First-principles data

rVV10 gives Pt₃SeS₃Te₂ in P3m1, no. 156 (biaxially strained by +2.4% in the (0001) plane) a density of states within about 0.2 eV of the Fermi level of 0.434 states/eV per atom, an energy relative to the unstrained cell of 11.73 meV/atom and a mean in-plane stress, positive in tension of 3.591 GPa. r²SCAN predicts that MoGaO₄ in Cmmm, no. 65 has a density of states within about 0.2 eV of the Fermi level of 0.207 states/eV per atom. r2SCAN+rVV10 gives BaSrCu3O5 in Amm2 (-3% biaxial strain in the (001) plane) a density of states within about 0.2 eV of the Fermi level of 0.238 states/eV per atom, an energy relative to the unstrained cell of 12.48 meV/atom and a mean in-plane stress, positive in tension of -1.383 GPa. optB86b-vdW gives Ti₂VSi₃ in Amm2, no. 38 (at 12 GPa) a density of states within about 0.2 eV of the Fermi level of 0.607 states/eV per atom.